Computed values

Within a mean-field microkinetic model on optB88-vdW//rev-vdW-DF2 (worse than guessing on published processes), Ni2Al3 deposition by thermal ALD on (10-11)-oriented, aluminum-terminated Ni2Al3 exposed to bis(cyclopentadienyl)nickel(II) and then Al(C2H5)3 in each cycle (doses: 10 Pa for 2 s then 100 Pa for 10 s, with 5 s purges) (remark: this model missed its lab check; the model has no sink for the precursor's carbon, so any that stays limits growth; the cycles deposit an excess of the co-reactant's metal, with solid C favoured; the co-reactant alone keeps depositing its own metal; not yet steady) is found to have a net GPC (Al, 400 °C) of 120 atoms/nm² and a net GPC (Ni, 400 °C) of 0.029 atoms/nm².